At the DFT-r2SCAN level, ordered Mg0.25Cd0.25Zn0.5O [P3m1] shows a hole mass (harmonic mean over directions) of 0.707 m_e.